DFT results

- Ag2ScInF12 [P-1]: r2SCAN+rVV10 net spin moment 0.00 μ_B/atom
- monoclinic SrCaSe2S2 [C2]: HSE06+D3 V/N 23.0 Å³ per atom